| Crystal | Symmetry | Theory | Result | lab value |
|---|---|---|---|---|
| monoclinic CdSe2O5 | C2/c | GGA-PBE | ΔH_f -0.89 eV atom⁻¹ | CdSe2O5 (phase not stated): formation enthalpy = -828 kJ/mol (298.15 K) |
| monoclinic HfNi6Be6 | C2/m | r²SCAN | magnetic moment 0.00 μB per atom | - |